Computed values

With HSE06, we obtain for the N_{O}–Si_{In} pair in c-indium oxide (charge +3, spin 1/2, on the In site with 6 O at a mean 2.19 Å, about C1 symmetry, nucleus: In with 6 O at 2.12 to 2.31 Å, 3.21 Å from the atom with the most spin) (remark: the isotropic part lacks core polarization) an isotropic part of the ¹¹⁵In hyperfine interaction of 72.2 MHz and an anisotropic ¹¹⁵In hyperfine interaction constant b (A∥ = a + 2b) of 6.45 MHz.